With r2SCAN meta-GGA, we obtain for Rb₄AuI₃ [Cmmm] (at a pressure of 4 GPa) a calculated min. direct gap of 3.754 eV.